First-principles data

bare Ge(100) in the p(2×2) buckled-dimer reconstruction relative to OH-terminated amorphous SiO₂ (4.1 groups/nm²), initial uptake of Si3H8 with no inhibitor, precursor supplied at 10 Pa | transition-state theory on r2SCAN+rVV10 (no better than guessing on published processes) (remark: this method missed its lab check on sticking probabilities; first steps on ideal surfaces, not a film's selectivity; one patch of a glass that a learned potential made; the slab has a lower form; this approach missed its lab check on selectivity) | log10 uptake rate ratio (bare Ge to SiO₂) at 400 °C 9.1